NiSnY (space group P-62m), (10-10) face, slab thickness = 6.2 Å
functional: DFT (PBEsol)
surface energy: 1.54 J/m²

LaSiZr (space group P4/nmm), (100) face, slab thickness = 6.4 Å
functional: HSE06 hybrid DFT
remark: doubtful: it includes the strain energy of another functional's geometry
surface energy: 1.36 J/m²

Au5LaY4 (space group P4/mmm), (110) face, slab thickness = 5.0 Å
functional: HISS
remark: doubtful: it includes the strain energy of another functional's geometry
surface energy: 1.00 J/m²

BaHOBr (space group Pnma), (010) surface, 4.3 Å film
functional: r2SCAN meta-GGA
surface energy: 0.32 J/m²